Formula & Symmetry & Functional & Result \\
\hline
CoZnS2 & R3m, No. 160 & r²SCAN+rVV10 & mass density 4.20 g/cm³; E_hull (compound itself excluded from the hull) 23 meV per atom; E_coh per atom 3.92 eV/atom \\
VMg4S5 & I4/m, No. 87 & HSE06 & calculated minimum direct energy gap 3.10 eV \\